DFT results

When the ScYO3(010) surface (#11) (5.6 Å film) is calculated with WC, the surface energy is 1.5 J/m2.
We ran GGA-PBEsol on the (100) surface of Zr4CAs4 (I4/mmm) (4.6 Å film) and found that its surface energy is 0.7 J/m2.
We ran rSCAN on the (010) surface of AlGaAs2 (Cm) (4.0 Å film) (remark: doubtful: it includes the strain energy of another functional's geometry) and found that its surface energy is 0.6 J/m2.
We ran DFT-LDA on the NbHfC2(110) surface (#123) (6.9 Å film) (remark: doubtful: it includes the strain energy of another functional's geometry) and found that its surface energy is 1.9 J/m2.
When the CuW(110) surface (#67) (10.2 Å film) is calculated with EAM (force field), the surface energy is 2.2 J/m2.
When the MoNbN2(11-20) surface (#187) (4.3 Å film) is calculated with GGA-PBEsol, the surface energy is 2.7 J/m2.
We ran GGA-PBE on the (111) surface of L12 Fe3Ni (Pm-3m) (4.0 Å film) (remark: doubtful: it includes the strain energy of another functional's geometry) and found that its surface energy is 2.1 J/m2.
When the phi-In2Ag(101) surface (#140) (6.7 Å film) is calculated with GGA-PBE, the surface energy is 0.5 J/m2.
When the (10-11) surface of T2-MgAl2C2 (P-3m1) (5.2 Å film) is calculated with PW91 (remark: doubtful: it includes the strain energy of another functional's geometry), the surface energy is 1.5 J/m2.
We ran SevenNet-l3i5 (machine-learned potential) on the Al2GaPAs2(11-20) surface (#156) (7.9 Å film) and found that its surface energy is 0.7 J/m2.
When the Al2GaRu2Pt(100) surface (#65) (4.2 Å film) is calculated with GGA-PBE, the surface energy is 2.0 J/m2.
When the chalcopyrite InCuSe2(110) surface (#122) (6.1 Å film) is calculated with PET-OMAD-S (machine-learned potential), the surface energy is 0.3 J/m2.
When the Ca2N(11-20) surface (#166) (8.9 Å film) is calculated with MACE-MPA-0 (machine-learned potential), the surface energy is 0.8 J/m2.
When the PbScY(100) surface (#139) (4.5 Å film) is calculated with GGA-PBE, the surface energy is 1.1 J/m2.
We ran revPBE on the A-type La2O3(0001) surface (18.6 Å film) (remark: doubtful: it includes the strain energy of another functional's geometry) and found that its surface energy is 0.5 J/m2.
When the Al2Ga2Ce(100) surface (#139) (4.2 Å film) is calculated with PET-OMat-S (machine-learned potential), the surface energy is 0.8 J/m2.